Computed values

hybrid DFT (HSE06) run on rutile germanium dioxide (P4_2/mnm), N_{O}-V_{O} complex (remark: shallow levels aren't counted) finished: lowest stable charge state = -1 e
hybrid DFT (HSE06) run on α-Al2O3 (R-3c), F on O's site next to Zr on Al's site (remark: some electrons of F_O–Zr_Al(-3) may be the host's own; shallow levels aren't counted) finished: lowest stable charge state = -3 e
hybrid DFT (HSE06) run on wurtzite beryllium oxide, F_{O} (remark: some electrons of F_O(-3) may be the host's own; shallow levels aren't counted) finished: lowest stable charge state = -3 e
hybrid DFT (HSE06) run on monoclinic hafnium oxide, N_{O}-Ta_{Hf} complex (remark: shallow levels aren't counted) finished: lowest stable charge state = -2 e
hybrid DFT (HSE06) run on wurtzite ZnO (P63mc), Si on Zn's site next to Sn on Zn's site (remark: shallow levels aren't counted) finished: lowest stable charge state = 2 e
hybrid DFT (HSE06) run on alpha-quartz SiO2 (P3221), Mg on Si's site next to Zr on Si's site (remark: shallow levels aren't counted) finished: lowest stable charge state = -2 e
hybrid DFT (HSE06) run on cubic Y2O3 (Ia-3), Ca on Y's site next to Ca on Y's site (remark: shallow levels aren't counted) finished: lowest stable charge state = -2 e
hybrid DFT (HSE06) run on molybdenite (molybdenum disulfide) (P6_3/mmc), N_{S}-O_{S} complex (remark: shallow levels aren't counted) finished: lowest stable charge state = -1 e
hybrid DFT (HSE06) run on 4H-SiC (P63mc), Cl on C's site next to a vacancy of C (remark: Cl_C–v_C(-1) has rearranged away from the named sites; shallow levels aren't counted) finished: lowest stable charge state = -1 e
hybrid DFT (HSE06) run on hafnon (hafnium silicate), N_{O}-V_{O} complex (remark: shallow levels aren't counted) finished: lowest stable charge state = -3 e
hybrid DFT (HSE06) run on gallium nitride, Mg_{Ga}-V_{Ga} complex (remark: Mg_Ga–v_Ga(-4) may not be converged; Mg_Ga–v_Ga can rearrange into a lower defect; shallow levels aren't counted) finished: lowest stable charge state = -4 e
hybrid DFT (HSE06) run on monoclinic ZrO2 (P21/c), Ge on Zr's site next to interstitial F (remark: Ge_Zr–F_i can rearrange into a lower defect; shallow levels aren't counted) finished: lowest stable charge state = -3 e
hybrid DFT (HSE06) run on gallium phosphide, S_{P}-V_{P} complex (remark: S_P–v_P(-2) can rearrange into a lower defect; S_P–v_P can rearrange into a lower defect; shallow levels aren't counted) finished: lowest stable charge state = -2 e
hybrid DFT (HSE06) run on rutile tin dioxide, Al_{Sn}-In_{Sn} complex (remark: shallow levels aren't counted) finished: lowest stable charge state = -2 e
hybrid DFT (HSE06) run on gallium arsenide, Cu_{Ga}-V_{As} complex (remark: the host may rearrange around Cu_Ga–v_As(-3); shallow levels aren't counted) finished: lowest stable charge state = -3 e
hybrid DFT (HSE06) run on monoclinic HZO (Pc), Si_{Hf}-O_{i} complex, long-range-ordered alloy (remark: some electrons of Si_Hf–O_i(-4) may be the host's own; Si_Hf–O_i(-4) may not be converged; shallow levels aren't counted) finished: lowest stable charge state = -4 e
hybrid DFT (HSE06) run on beta-silicon nitride (P6_3/m), O_{N} (remark: the host may rearrange around O_N(-3); some electrons of O_N(-3) may be the host's own; shallow levels aren't counted) finished: lowest stable charge state = -3 e
hybrid DFT (HSE06) run on hexagonal lanthanum oxide (P-3m1), Sr_{La}-V_{La} complex (remark: shallow levels aren't counted) finished: lowest stable charge state = -4 e
hybrid DFT (HSE06) run on bixbyite In2O3 (Ia-3), Mg on In's site next to interstitial F (remark: Mg_In–F_i can rearrange into a lower defect; shallow levels aren't counted) finished: lowest stable charge state = -2 e
hybrid DFT (HSE06) run on anatase (titanium dioxide), Mg_{Ti}-H_{i} complex (remark: shallow levels aren't counted) finished: lowest stable charge state = -1 e
hybrid DFT (HSE06) run on wurtzite AlN (P63mc), C on N's site next to Ga on Al's site (remark: shallow levels aren't counted) finished: lowest stable charge state = -1 e
hybrid DFT (HSE06) run on cubic calcium fluoride (Fm-3m), La_{Ca}-V_{F} complex (remark: shallow levels aren't counted) finished: lowest stable charge state = -2 e
hybrid DFT (HSE06) run on zinc blende SiGe (F-43m), V_{Si}-V_{Si} complex, long-range-ordered alloy (remark: v_Si–v_Si(-2) can rearrange into a lower defect; v_Si–v_Si can rearrange into a lower defect; shallow levels aren't counted) finished: lowest stable charge state = -2 e
hybrid DFT (HSE06) run on monoclinic gallium oxide, Cl_{O}-N_{O} complex (remark: shallow levels aren't counted) finished: lowest stable charge state = 0 e
hybrid DFT (HSE06) run on indium phosphide, O_{P}-V_{In} complex (remark: O_P–v_In can rearrange into a lower defect; shallow levels aren't counted) finished: lowest stable charge state = -2 e
hybrid DFT (HSE06) run on magnesium oxide, Al_{Mg}-B_{Mg} complex (remark: Al_Mg–B_Mg(-3) can rearrange into a lower defect; Al_Mg–B_Mg(-3) has rearranged away from the named sites; the host may rearrange around Al_Mg–B_Mg(-3); some electrons of Al_Mg–B_Mg(-3) may be the host's own; Al_Mg–B_Mg can rearrange into a lower defect; shallow levels aren't counted) finished: lowest stable charge state = -3 e
hybrid DFT (HSE06) run on silicon, P_{Si}-Si_{i} complex (remark: P_Si–Si_i(-1) has rearranged away from the named sites; shallow levels aren't counted) finished: lowest stable charge state = -1 e
hybrid DFT (HSE06) run on cubic scandium oxide (Ia-3), Mg_{Sc}-Mg_{Sc} complex (remark: shallow levels aren't counted) finished: lowest stable charge state = -2 e